Compound	Space group	Case	Functional	Remark	Result
tantalum heminitride	P$\bar{3}$1m	V_N–Ar complex, the lowest of the inequivalent N sites, Ar next to 4 Ta and 2 N, host Ta displaced off the lattice sites, including the vacancy's formation, Ar taken from Ar gas, removed N referred to the pure element	PBEsol on rescaled r2SCAN geometries	not checked against measurements	dissolution energy neglecting zero-point vibrations 13.77 eV; ΔE$_{sol}$ (with r2SCAN ZPE correction) 13.82 eV
S diffusion along the Σ3 (112)[1-10] symmetric tilt grain boundary in bcc Mo	-	-	RPBE	the same calculation in r2SCAN missed its lab check	E$_{m}$ of the S interstitial/interstitialcy along [1$\bar{1}$0] 1.28 eV; E$_{m}$ of the S interstitial/interstitialcy along [11$\bar{1}$] 1.35 eV
AlI$_{3}$* on Al/Ni-terminated NiAl(110) precovered with 3.2 CH$_{2}$CHCH$_{2}$/nm²	-	simulation cell of 0.94 nm² in the surface plane	rev-vdW-DF2	this method missed its lab check on clean surfaces; the layer rearranges into a higher form than its reference, and a lower one may exist; it may split as it lands	change in adsorption energy relative to the clean surface (positive = weaker binding) 0.29 eV
ZnEt2 adsorbed on bare diamond(100), with symmetric dimers (2×1)	-	coverage 0.99 per nm², reacted: split into ZnC2H5 (on C) and C2H5 (on C), 1 Zn-C bond opened	HSE06-D3//r2SCAN+rVV10	the same calculation in r2SCAN+rVV10 missed its lab check; other products may be lower	reactive adsorption energy from the gas (negative if exothermic) -4.30 eV
polar Pca2₁ ZrO$_{2}$ with cation-site fractions of 3.12% Si and 3.12% Ce	-	cell and ions relaxed to zero stress, single Zr$_{30}$SiCeO$_{64}$ SQS cell	r2SCAN+rVV10	-	mean static dielectric constant at fixed strain 28.4; κ along the long axis a (static, fixed strain) 23.1; static dielectric constant along b at fixed strain 32.3; static dielectric tensor component ε$_{33}$ at fixed strain, with 3 along the polar axis c 29.7
bare θ-TaN(0001), ending in Ta	-	surface Ta atom (bonded to 3 N, and to 2 Cl of the adsorbate; level with the adsorbate-free surface's top heavy atom) beside reacted MoO2Cl2 (split into ClMo (on Ta), 2 × O (on Ta) and Cl (on Ta)), at a coverage of 1.12/nm²	r2SCAN on r2SCAN+rVV10 geometries	the surface is metastable, as it has a lower form; other products may be lower	ground-state q$_{Bader}$(Ta) 1.04 e; Q$_{Bader}$ of Ta (final state, incl. core-hole charge) 0.49 e
2H-aluminium nitride	-	Li–vacancy defect pair ($\mathrm{Li_{Al}}$–$\mathrm{Va_{N}}$), charge +2, spin 1/2, about Cs symmetry, nucleus: N with 3 Al at 1.88 to 1.90 Å and 1 Li at 2.20 Å, with the most spin	r2SCAN on HSE06 geometries	in a test radical the isotropic part was over 25% off the all-electron value	isotropic part of the nitrogen-14 hyperfine tensor 36.1 MHz; nitrogen-14 anisotropic hyperfine parameter (A∥ − a)/2 29.9 MHz
one B atom on free-standing monolayer h-BN, four-atom hole around one N (that N and its three neighbours removed)	-	in the landing configuration	rev-vdW-DF2 on r2SCAN+rVV10 geometries	bonds of the sheet break open	net spin magnetisation 1 Bohr magnetons
clean In$_{0.5}$Ga$_{0.5}$As(110)	-	Cl atom (bonded to As and In of the surface) of reacted ClF3 (split into Cl (on As and In), F (on Ga), F (on In) and F (on Ga and In)), at a coverage of 0.69/nm²	r2SCAN ΔSCF on r2SCAN+rVV10 geometries	not checked against measurements; the alloy is an ordered stand-in; other products may be lower	ΔE$_{B}$(Cl 2p3/2) relative to Cl bound to 3 F in ClF$_{3}$(g) -9.02 eV; Cl 2p3/2 XPS shift due to initial-state effects, relative to Cl with 3 bonded F neighbors in ClF$_{3}$ vapor -5.58 eV; final-state relaxation contribution to the Cl 2p3/2 chemical shift from chlorine bonded to 3 fluorine atoms in the free ClF$_{3}$ molecule -3.44 eV
boron in-diffusion at Ru(10$\bar{1}$0)	-	boron at 1.4 atoms per nm², moving from its lowest energy minimum at depths up to 2.15 Å to its lowest at depths of 2.15 to 4.3 Å	RPBE + harmonic transition-state theory on rescaled rev-vdW-DF2 geometries and vibrations	not checked against measurements; a host atom moved far off its site	log₁₀(k/s⁻¹) at 200 °C -13.0; log₁₀(k/s⁻¹) at 300 °C -8.5; log₁₀(k/s⁻¹) at 400 °C -5.3
P42/nmc-phase ZrO$_{2}$ with 1.56% O-site vacancies left uncompensated	-	epitaxially matched to polar-phase (001) at -2% in-plane biaxial strain, oriented to minimize its own energy, Zr$_{32}$O$_{63}$ cell	DFT (r2SCAN)	the same calculation in r2SCAN+rVV10 missed its lab check	energy above the polar Pca2_1 film 18.3 meV per formula unit
one Fe adatom on 4H-polytype SiC(0001) with every top Si capped by one H	-	-	r2SCAN+rVV10	this method missed its lab check on metal adatoms	energy of adsorption from the free atom (negative for stable adsorption) -1.836 eV